Computed values

When adsorbed CH<sub>3</sub>CCH on Ru(0001) is calculated with detailed balance with unit sticking on r2SCAN+rVV10//rev-vdW-DF2 (remark: the same calculation in rev-vdW-DF2 missed its lab check on binding energies), the base-10 logarithm of the desorption rate constant in s⁻¹ at 200 °C is -18.5, the base-10 logarithm of the desorption rate constant in s⁻¹ at 300 °C is -12.3 and the base-10 logarithm of the desorption rate constant in s⁻¹ at 400 °C is -8.0.
We ran HISS on a Si dangling bond (backed by three Si, a centre of the Pb family) with added S near the interface of Si<sub>4</sub>O<sub>5</sub>N<sub>2</sub>/Si(001) interface (0.9 Å into the Si from interface 1) (remark: one site in one model; a metastable level in HSE06; a lower structure may be missing; the passivant also bonds to other atoms; a nearby site is lower; a lower state of another sort isn't counted; the same calculation in HSE06 missed its lab check) and found that its ε(0/-1) − E<sub>VBM</sub>, Si is 0.51 eV.
We ran HSE06 on r2SCAN geometries on an O atom (bonded to 2 In and 1 Zn; 3.44 Å from the defect) at interstitial H (charge +1; as a hydroxyl; nearest metals In at 2.4 Å, In at 2.5 Å, In at 2.6 Å, In at 2.8 Å and In at 3.3 Å) in amorphous indium zinc oxide with an atomic In:Zn ratio of 5:1 (remark: such values missed their lab check; a learned potential made the glass) and found that its ¹⁷O quadrupole coupling constant (C_Q) is 4.53 MHz.
When Hf<sub>0.5</sub>Zr<sub>0.5</sub>O<sub>2</sub> in the tetragonal P42/nmc phase (clamped to the polar phase's (011) plane at -2% biaxial strain, in its own lowest orientation, one quasi-random Hf16Zr16O64 cell) is calculated with r2SCAN meta-GGA (remark: not checked against measurements; the tetragonal cell is distorted, and is tetragonal only on average), the pseudocubic lattice parameter, shortest axis is 5.130 Å, the intermediate pseudo-cubic cell parameter is 5.130 Å and the longest pseudocubic lattice constant is 5.161 Å.
We ran r2SCAN meta-GGA on an In–Sb defect pair (In<sub>Sn</sub>–Sb<sub>Sn</sub>) in rutile tin dioxide [P4<sub>2</sub>/mnm] (charge 0, atom: Sb with 6 O at 1.96 to 2.01 Å, part of the defect) and found that its ground-state partial charge on antimony from Bader analysis is 3.06 e.
When substitutional Al on the Zr site in HfZrO<sub>4</sub> (HZO) [Pc] (polar orthorhombic phase, Hf and Zr in alternate (001) planes, charge 0, spin 1/2, about C1 symmetry, nucleus: O with 1 Al at 1.99 Å, 1 Zr at 2.04 Å and 1 Hf at 2.15 Å, 2.45 Å from the atom with the most spin) is calculated with r2SCAN on HSE06 geometries (remark: a lower, rearranged state exists; in a test radical the isotropic part was over 25% off the all-electron value), the a<sub>iso</sub>(¹⁷O) is -28.4 MHz and the uniaxial hyperfine constant b of the oxygen-17 nucleus (A∥ = a + 2b) is -23.0 MHz.
We ran GGA-PBEsol on antisite disorder in Al3Zr [I4/mmm] (D023 structure, long-range order parameter 0.74, where 1 is ordered and 0 random) and found that its RMS atomic displacement from lattice sites is 0.13 Å and its largest principal strain against the perfect crystal at equal volume (in any cell, uncertain by up to 2 points) is 1.5 %.
We ran scalar-relativistic r2SCAN on an isolated system of one neutral fluorine atom and one neutral arsenic atom (lowest electronic state found, the interaction energy over the bare nuclei's repulsion) (remark: not checked against measurements) and found that its screening function at an interatomic distance of 0.45 Å is 0.0860, its screening function at an interatomic distance of 0.5 Å is 0.0701, its screening function at an interatomic distance of 0.6 Å is 0.0482, its screening function at an interatomic distance of 0.7 Å is 0.0339, its screening function at an interatomic distance of 0.8 Å is 0.0228 and its screening function at an interatomic distance of 0.9 Å is 0.0146.
When a shorted capacitor of tetragonal (P4mm) BaTiO3 (001) between Rh(001) electrodes (16 cation planes thick, ending in TiO2 below and BaO above, fcc Rh strained to fit the film, abrupt single-domain model, polarized toward the top interface, planes counted from the interface that the polarization points away from) is calculated with r2SCAN+rVV10 (remark: not checked against measurements), the cation ⟨q<sub>Bader</sub>⟩ in cation layer 7 is 2.28 e, the cation ⟨q<sub>Bader</sub>⟩ in cation layer 8 is 1.56 e, the cation ⟨q<sub>Bader</sub>⟩ in cation layer 9 is 2.28 e, the cation ⟨q<sub>Bader</sub>⟩ in cation layer 10 is 1.56 e, the cation ⟨q<sub>Bader</sub>⟩ in cation layer 11 is 2.28 e and the cation ⟨q<sub>Bader</sub>⟩ in cation layer 12 is 1.56 e.
We ran optB88-vdW//rev-vdW-DF2 on CH<sub>3</sub>CH<sub>2</sub>CHC(a) → CH<sub>3</sub>CHCHC(a) + H(a) on the Rh(111) facet (remark: not checked against measurements) and found that its reaction energy with each species adsorbed separately is 0.10 eV.
When an intermediate in the gas-phase ligand-exchange reaction TiBr<sub>4</sub> + AlI<sub>3</sub> → TiBr<sub>3</sub>I + AlBrI<sub>2</sub> (singlet, with both the old and the new bonds) is calculated with ωB97X-D3(BJ), the ΔS(298 K, 1 bar) relative to separated reactants is -163.2 J/(mol K) and the Hirshfeld charge of the first reactant fragment is 0.02 e.
We ran r2SCAN+rVV10//rev-vdW-DF2 on bulk solid SbF<sub>3</sub> (molecular crystal, space group Ama2, 2 formula units per primitive cell) (remark: the same calculation in rev-vdW-DF2 missed its lab check on differences between like compounds; the crystal's bond lengths may be wrong, to judge by measurements) and found that its static energy of sublimation ΔE<sub>sub</sub>, phonons and molecular vibrations excluded is 124.2 kJ/mol and its ΔH<sub>sub</sub>(298 K) is 120.8 kJ/mol.